We ran DFT-PBE on PtPdSi₂(010) [Pmc2₁] (6.1-Å-thick slab) and found that its average nearest-neighbor distance ⟨dNN⟩ is 2.393 Å, its slab thickness between the outermost nuclei is 4.782 Å and its minimum nearest-neighbour distance is 2.362 Å.
When a Mn_Li center in rock-salt lithium hydride (site fraction 1/27) is calculated with DFT-r2SCAN, the computed widest DOS gap near the Fermi level EF is 2.124 eV and the computed energy gap between occupied and unoccupied states is 1.413 eV.
When Ti₂CN(100) [Pmmn] (4.5-Å-thick slab) is calculated with optB88-vdW (remark: doubtful: it includes the strain energy of another functional's geometry), the specific surface energy is 3.62 J/m2.
When Pb₂MoWO₈ [I-4] is calculated with DFT-PBE, the electron effective mass is 1.12 m_0.
When Sn2PbSi3Ge6 [Cm] is calculated with DFT-PBEsol, the enthalpy of formation is 0.11 eV atom⁻¹.
We ran DFT-PBE on Pb₂HfZrO₆ [R3m] and found that its a is 5.914 Å and its lattice parameter c is 14.75 Å.
When MgZn₃O₄(010) [Cm] (8.1-Å-thick slab) is calculated with RPBE, the CBM depth below vacuum is 3.38 eV.
When Sn substituting for Ga (site 1 of 2) in Ga2AlP3 [P3m1] (1 in 8) is calculated with SevenNet-0 (machine-learned potential), the energy of substitution is 0.80 eV.